First-principles data

PBEsol on HSE06 geometries run on AlN, Li on the Al site (LiAl), charge +1, spin 3/2, about C3v symmetry, nucleus: N with 4 Al at 1.88 to 1.90 Å, 2.93 Å from the atom with the most spin, mean of 6 alike finished: a_iso(¹⁴N) = 0.48 MHz, ¹⁴N anisotropic hyperfine constant b (A∥ = a + 2b) = 1.03 MHz, ¹⁴N nuclear quadrupole coupling constant = 0.27 MHz, spin-up minus spin-down electron count in the atom's Voronoi cell = 0.059 electrons
HSE06 run on wurtzite GaN (P63mc), Zn on Ga's site next to a vacancy of Ga, charge -1, spin 3/2, about C1 symmetry, nucleus: N with 2 Ga at 1.90 Å and 1 Zn at 1.97 Å, with the most spin finished: a_iso(¹⁴N) = 11.8 MHz, ¹⁴N anisotropic hyperfine constant b (A∥ = a + 2b) = 12.6 MHz, ¹⁴N nuclear quadrupole coupling constant = 4.42 MHz, quadrupolar asymmetry parameter η_Q = 0.29, spin-up minus spin-down electron count in the atom's Voronoi cell = 0.842 electrons, site-projected net spin of s character (PAW sphere) = 0.023 electrons